We ran PBEsol on HSE06 geometries on Sr$_{Ga}$ in GaN (charge 0, spin 1/2, about Cs symmetry, nucleus: Ga with 4 N at 1.92 to 1.96 Å, 1.96 Å from the atom with the most spin, mean of 2 alike) and found that its nuclear quadrupole coupling constant (NQCC) of gallium-69 is 15.7 MHz and its atomic spin population (Voronoi partitioning) is -0.003 electrons.